Simulation summary

- triclinic As₂OS₂ in P1, triclinic, nanosheet, 2 layers: DFT (LDA) theoretical energy band gap 1.5 eV
- tetragonal Pd₉Sn₂Bi in P4/mmm, tetragonal: DFT-r2SCAN D(E) averaged from about 0.4 eV below to about 0.4 eV above E_F 0.338 states/eV per atom